We ran HSE06 on the scandium silver vanadium oxide ScAgV2O7 (space group C2) and found that its shortest Ag–X distance (X in the first shell) is 2.363 Å and its first-shell Ag bond distance (max.) is 2.401 Å.